DFT results

OFR2 predicts that Co$_{3}$Hf$_{2}$Mn (R$\bar{3}$m, No. 166) (-1.5% biaxial strain in the (0001) plane, other dimensions held) has a DOS within ~0.2 eV of E$_{F}$ of 1.115 states/eV per atom, a spin polarization ratio near the Fermi energy of 1.77 % and a largest on-site spin moment of 2.113 μB.
r2SCAN+rVV10 predicts that HfTe$_{4}$W (Cm, No. 8) has a DOS within ~0.2 eV of E$_{F}$ of 0.615 states/eV per atom.
DFT (PBEsol) gives AuBi$_{2}$CuSr$_{4}$ (P4/mmm, No. 123) an arithmetic mean of the Voigt and Reuss shear moduli of 22.41 GPa, a Young's modulus E in the Hill approximation of 56.28 GPa, a C$_{11}$ of 67.46 GPa, a C$_{12}$ of 29.08 GPa, a C$_{13}$ of 19.20 GPa and a C$_{33}$ of 75.47 GPa.
rVV10 gives Ge$_{2}$O$_{6}$Sn$_{3}$Zn (P4mm, No. 99) (at 1 GPa) a direction-averaged hole mass m$_{h}$ (harmonic mean) of 1.340 m₀.
hybrid DFT (HSE06) gives MoN$_{2}$V (P$\bar{6}$m2, No. 187) a volume per atom of 9.1 Å3/atom.
DFT (PBEsol) gives Co$_{6}$IrRu (Pmm2, No. 25) a volume per atom of 11.4 Å3/atom.
DFT (r2SCAN) predicts that AgIn$_{3}$P$_{2}$Te$_{2}$ (P$\bar{4}$m2, No. 115) has a volume per atom of 29.6 Å3/atom.
PBEsol+D3(BJ) predicts that Li4SrAs2 (R-3m) has a computed min. direct gap of 1.359 eV.